{"formula": "As1 Ca1 Cl6 K1", "sg": "P312, no. 149", "xc": "r²SCAN+rVV10", "As–Cl nearest-neighbor distance [angstrom]": 2.51, "Ca–Cl nearest-neighbor distance [angstrom]": 2.72, "K–Cl nearest-neighbor distance [angstrom]": 3.09}
{"formula": "Ca2 La1 Pt1", "sg": "Cmcm, no. 63", "xc": "r2SCAN meta-GGA", "La–Pt nearest-neighbor distance [angstrom]": 2.84, "Ca–Pt nearest-neighbor distance [angstrom]": 3.06}
{"formula": "O12 Os2 Sr6 Zn1", "sg": "C2/m, no. 12", "xc": "r2SCAN meta-GGA", "Os–O nearest-neighbor distance [angstrom]": 1.90, "Zn–O nearest-neighbor distance [angstrom]": 2.06, "Sr–O nearest-neighbor distance [angstrom]": 2.38}
{"formula": "O6 Pb1 Rh3", "sg": "Cmmm, no. 65", "xc": "r2SCAN meta-GGA", "Rh–O nearest-neighbor distance [angstrom]": 1.97, "Pb–O nearest-neighbor distance [angstrom]": 2.35}
{"formula": "Al1 Hf1 Nb2", "sg": "P21/m, no. 11", "xc": "r2SCAN meta-GGA", "Nb–Al nearest-neighbor distance [angstrom]": 2.77, "nearest-neighbour spacing d(Nb–Nb) [angstrom]": 2.77, "Hf–Al nearest-neighbor distance [angstrom]": 2.85}
{"formula": "Ca3RhCu", "sg": "Pmmn", "xc": "r2SCAN meta-GGA", "Rh–Cu nearest-neighbor distance [angstrom]": 2.45, "Ca–Rh nearest-neighbor distance [angstrom]": 2.89}
{"formula": "Fr2SiP2", "sg": "Ibam", "xc": "r²SCAN+rVV10", "Si–P nearest-neighbor distance [angstrom]": 2.28, "Fr–P nearest-neighbor distance [angstrom]": 3.53}
{"formula": "Ca2Rh5Sn4", "sg": "Fmmm", "xc": "r2SCAN meta-GGA", "Rh–Sn nearest-neighbor distance [angstrom]": 2.57, "Ca–Sn nearest-neighbor distance [angstrom]": 3.38}
{"formula": "Hg1 I4 K1 Na1", "sg": "P21/m, no. 11", "xc": "r²SCAN+rVV10", "Hg–I nearest-neighbor distance [angstrom]": 2.77, "Na–I nearest-neighbor distance [angstrom]": 3.15, "K–I nearest-neighbor distance [angstrom]": 3.44}
{"formula": "Ag3 F18 Sb2", "sg": "P21/c, no. 14", "xc": "r²SCAN+rVV10", "Sb–F nearest-neighbor distance [angstrom]": 1.86, "Ag–F nearest-neighbor distance [angstrom]": 1.87}
{"formula": "Ni2Rh3", "sg": "C2/m", "xc": "r2SCAN meta-GGA", "nearest-neighbour spacing d(Rh–Rh) [angstrom]": 2.57, "nearest-neighbour spacing d(Ni–Ni) [angstrom]": 2.58, "Ni–Rh nearest-neighbor distance [angstrom]": 2.59}
{"formula": "Ge2 La6 Si1", "sg": "Immm, no. 71", "xc": "r2SCAN meta-GGA", "nearest-neighbour spacing d(Ge–Ge) [angstrom]": 2.48, "La–Ge nearest-neighbor distance [angstrom]": 3.08, "La–Si nearest-neighbor distance [angstrom]": 3.15}